Calculated properties

Calculations on diffusion of the pair of substitutional B and a vacancy on Si sites along the (011) twin boundary in C54 TiSi2 (with a the shortest axis and c the longest) with RPBE (remark: not checked against measurements) yield a segregation energy relative to the same defect in bulk TiSi2 (negative = favourable) of -0.46 eV.